Simulation summary

With r²SCAN, we obtain for the complex formed by hydrogen at an interstitial site and substitutional carbon on the arsenic site in aluminum arsenide AlAs (charge state -2) (remark: such values missed their lab check; one k-point can split like atoms by about 0.3 eV) an initial-state As 3d BE shift vs. the perfect crystal (avg. of 2 atoms, 3.2 Å from defect center) of -0.75 eV, an initial-state As 3d BE shift vs. the perfect crystal (avg. of 2 atoms, 3.3 Å from defect center) of -0.75 eV, an initial-state As 3d BE shift vs. the perfect crystal (avg. of 2 atoms, 4.0 Å from defect center) of -0.82 eV, a ΔE_B(As 3d) w.r.t. perfect bulk (initial-state approx., 1 atom, 4.5 Å from defect center) of -0.52 eV and a ΔE_B(As 3d) w.r.t. perfect bulk (initial-state approx., 1 atom, 4.8 Å from defect center) of -0.61 eV.

With r²SCAN, we obtain for the complex formed by a gallium vacancy and substitutional silicon on the indium site in CuAu-type In₀.₅Ga₀.₅As (net charge -2 e, In/Ga ordering on alternate (001) planes, unlike the near-random real alloy) (remark: such values missed their lab check; one k-point can split like atoms by about 0.3 eV) a ΔE_B(As 3d) w.r.t. perfect bulk (initial-state approx., 1 atom, 4.3 Å from defect center) of 0.08 eV.